{"compound": "In2 O7 Si2", "space_group": "#12", "system": "-1.6% uniaxial deformation along [010]", "method": "evGW0@r²SCAN", "remark": "doubtful: the step to a band edge, which was taken from another method's bands, may not hold here", "computed band gap [eV]": 5.70}
{"compound": "cubic perovskite CsHgF3", "system": "-1.2% (111) biaxial strain", "method": "PBEsol+D3(BJ)", "mean electron effective mass [m_e]": 0.33}
{"compound": "Cu2 Ga2 Mg1 Zn1", "space_group": "#164", "system": "constrained to the MgIr2ZnGa2 lattice", "method": "r²SCAN", "resistivity times mean free path, ρλ (along c) [10⁻¹⁶ Ω m²]": 8.558}
{"compound": "Lu2 O4 Pb1", "space_group": "#63", "method": "MACE-MPA-0 (machine-learned potential)", "highest zone-centre vibration of the computed cell [cm⁻¹]": 520.1}
{"compound": "Ni8 V1", "space_group": "#139", "method": "PBEsol", "bulk modulus [GPa]": 237}
{"compound": "Si1 V1 W1", "space_group": "#107", "method": "PBEsol", "computed band gap [eV]": 0.00}
{"compound": "Mo1 S4 V1", "space_group": "#187", "method": "r²SCAN+rVV10", "lowest optical phonon at the zone centre (negative if imaginary) [cm⁻¹]": 31.45}
{"compound": "Au1 Bi3 Ni1", "space_group": "#11", "system": "under +2.25% shear between [010] and [001]", "method": "MACE-MPA-0 (machine-learned potential)", "lowest optical phonon at the zone centre (negative if imaginary) [cm⁻¹]": 29.63}
{"compound": "As2 Cs1 Mg2 Na1", "space_group": "#99", "method": "MACE-MPA-0 (machine-learned potential)", "bulk modulus [GPa]": 21}
{"compound": "ordered Cs0.25Rb0.75O", "space_group": "#5", "method": "PBEsol", "transverse speed of sound in a polycrystal [km/s]": 1.649, "elastic Debye temperature [K]": 195.3}
{"compound": "Al2 In3 P2 Sb3", "space_group": "#160", "method": "PBEsol", "volume [Å³/atom]": 28.6}
{"compound": "Ag1 Ni1 P1", "space_group": "#216", "method": "PBEsol", "density of states within about 0.2 eV of the Fermi level [states/eV per atom]": 0.647, "mean Fermi velocity [10⁵ m/s]": 5.976, "shear modulus (Hill average) [GPa]": 26.94, "Young's modulus (Hill average) [GPa]": 75.98, "elastic constant C11 [GPa]": 196.7, "elastic constant C12 [GPa]": 113.5}
{"compound": "Co1 Ge4 Ni1", "space_group": "#166", "method": "PBEsol", "lowest optical phonon at the zone centre (negative if imaginary) [cm⁻¹]": 76.70}
{"compound": "Sc1 Sr1 Te4 Y1", "space_group": "#10", "method": "PBEsol", "longitudinal speed of sound in a polycrystal [km/s]": 3.502, "transverse speed of sound in a polycrystal [km/s]": 2.013, "elastic Debye temperature [K]": 204.3}
{"compound": "In1 Nb8", "space_group": "#69", "method": "r²SCAN", "lowest optical phonon at the zone centre (negative if imaginary) [cm⁻¹]": 81.41}
{"compound": "Al1 Cs1 S2", "space_group": "#15", "system": "under uniaxial strain of +2.4% in the [010] direction, other dimensions fixed", "method": "PBEsol", "static dielectric constant": 8.4}
{"compound": "33R-SiC", "system": "-1% (11-20) biaxial strain", "method": "PBEsol", "lowest optical phonon at the zone centre (negative if imaginary) [cm⁻¹]": 81.68, "mean electronic relative permittivity": 7.145, "long-wavelength refractive index (mean over directions)": 2.673, "observed": "unstrained SiC (wurtzite, P63mc): refractive index = 2.648 (at 589.5 nm); unstrained SiC (α): electronic permittivity = 6.7 (from n squared)"}
{"compound": "CaAg2Sn", "space_group": "P4/mmm", "method": "HSE06", "bulk modulus [GPa]": 53}
{"compound": "Cu3 Se4 Ta1", "space_group": "#215", "method": "PBEsol", "bulk modulus [GPa]": 77}
{"compound": "Ag2 Mg1 Si2 Y1", "space_group": "#164", "method": "LDA", "density of states within about 0.2 eV of the Fermi level [states/eV per atom]": 0.309}
{"compound": "Ba1 F6 Fr2 Pb1", "space_group": "#146", "method": "rev-vdW-DF2", "computed band gap [eV]": 4.61}
{"compound": "Mo1 S1 Te1", "space_group": "#216", "method": "mBEEF", "density of states within about 0.4 eV of the Fermi level [states/eV per atom]": 0.638}
{"compound": "La2Ag", "space_group": "I4/mmm", "method": "r²SCAN", "remark": "doubtful: two programs disagree under PBEsol", "lattice constant c [Å]": 12.30}
{"compound": "As1 Ba1 Ru1", "space_group": "#129", "system": "-1% (001) biaxial strain", "method": "HSE06", "computed band gap [eV]": 0.00}
{"compound": "Cr1 Fe4 Ni1", "space_group": "#216", "method": "r²SCAN+rVV10", "net magnetic moment [μB/atom]": 2.54}
{"compound": "Bi2SSe2", "space_group": "C2/m", "method": "rVV10", "formation energy [eV/atom]": -0.37}
{"compound": "Pt3 Rh1", "space_group": "#65", "method": "r²SCAN", "density [g/cm³]": 19.16, "mean distance to the nearest neighbour [Å]": 2.762, "lattice constant a [Å]": 5.526, "lattice constant b [Å]": 7.813, "lattice constant c [Å]": 2.762, "mean distance from the Rh site to its 12 nearest neighbours [Å]": 2.763}
{"compound": "CaMgGe2Al", "space_group": "I-4m2", "method": "r²SCAN", "resistivity from phonons at 300 K (in the basal plane) [μΩ cm]": 80.19, "resistivity from phonons at 300 K (along c) [μΩ cm]": 23.45, "electron-phonon coupling constant λ": 0.814, "electrons' mean free path at 300 K [nm]": 4.560}
{"compound": "Tl4SbBi3", "space_group": "P-43m", "system": "on the lattice of In4SbBi3", "method": "HSE06", "remark": "without LO-TO splitting", "highest zone-center phonon frequency [cm-1]": 146}
{"compound": "ThSi2-type YSi2", "space_group": "I41/amd", "system": "+1.5% biaxial strain in the (110) plane", "method": "r²SCAN+SOC", "computed band gap [eV]": 0.00, "observed": "unstrained YSi2 (phase not stated): band gap = 0 eV (metallic, no gap)"}
{"compound": "Mo6 O1 Sn2", "space_group": "#225", "method": "r²SCAN+rVV10", "formation energy [eV/atom]": -0.08}
{"compound": "Li4Sr3SnSiN6", "space_group": "Cm", "method": "MACE-MPA-0 (machine-learned potential)", "lowest optical phonon at the zone centre (negative if imaginary) [cm⁻¹]": 61.08}